Computed values

BeZnSe2 [Pna21] / r2SCAN meta-GGA / longest distance from Be to its first shell of neighbours: 2.253 Å
Be2C3 [Pnnm], +3.6% uniaxial strain along [010] / r2SCAN meta-GGA / longest distance from Be to its first shell of neighbours: 2.403 Å / mean transverse strain: -0.702 %
CdBeSSe [Pmn21] / r2SCAN meta-GGA / longest distance from Be to its first shell of neighbours: 2.316 Å
monoclinic Cu2BeBrCl3 [Cm], (010)-plane biaxial strain: -1.6% / HSE06 hybrid DFT / longest distance from Be to its first shell of neighbours: 2.198 Å / strain normal to the (010) plane: 1.537 %
orthorhombic BaCaBeSb2 (barium calcium beryllium antimonide) [Cmc2_1], 2 GPa / r2SCAN meta-GGA / longest distance from Be to its first shell of neighbours: 2.671 Å / change in volume: -4.431 %